| compound | space group | system | method | remark | result |
|---|---|---|---|---|---|
| NbRb2SeBr3F2 | Fmm2, #42 | - | mBEEF | - | atomic volume 31.5 Å³/atom |
| Mg4KP3 | P4/mmm, #123 | - | DFT (PBEsol) | - | atomic volume 23.3 Å³/atom |
| GaAgSO5 | C2/c, #15 | using the AgInSO5 cell parameters | r2SCAN meta-GGA | without LO-TO splitting | maximum zone-center phonon frequency (no LO-TO splitting) 1059 cm^-1 |
| ordered In0.5Al0.5P | I-42d, #122 | biaxial ε∥ = +1.5%, (001) plane | LAK | - | strain energy 3.877 meV per atom; mean biaxial stress (tension positive) 1.818 GPa |
| calcium phosphide | P-3m1, #164 | - | PBE0 | - | calculated lowest direct band-gap energy E_dir 3.115 eV |
| aluminum vanadate | F-43m, #216 | biaxial ε∥ = -1%, (001) plane | BLYP+U | - | atomic volume 21.6 Å³/atom |
| RuW4Ta | P-3m1, #164 | - | DFT (PBEsol) | - | atomic volume 15.6 Å³/atom |
| Ga2AlAs3 | I-4m2 | -1% biaxial strain in the (001) plane | r2SCAN meta-GGA | - | a 3.974 Å; c 17.13 Å; density ρ 4.803 g/cm3; average nearest-neighbor distance 2.445 Å; shortest bond length from As to its first coordination sphere 2.445 Å; first-shell As bond distance (max.) 2.450 Å |
| Ba2MgB2O6 | C2/m | - | DFT (PBEsol) | - | density ρ 5.148 g/cm3; average nearest-neighbor distance 1.696 Å; a 9.248 Å; unit cell dimension b 5.320 Å; c 6.250 Å; β angle of the conventional unit cell 119.1 deg |
| Cs4Cd2SeS3 | Cm | - | MACE-MPA-0 (machine-learned potential) | - | isotropic shear modulus μ (Hill approximation) 6.33 GPa; VRH Young's modulus 17.11 GPa; ω_max(Γ) of the simulation cell 245.4 cm^-1; mixing energy relative to Cs2CdS2 and Cs2CdSe2 in the Ibam structure -1.115 meV per atom; ν_VRH 0.352; aggregate compressional wave velocity VP 2.573 km/s |
| RuAsP | Pmn2_1, #31 | - | TPSS | - | CBM effective mass 0.71 m₀ |
| ordered Mg0.75Zn0.25O | C2/m, #12 | biaxial ε∥ = -1.5%, (100) plane | DFT (PBEsol) | - | atomic volume 9.2 Å³/atom |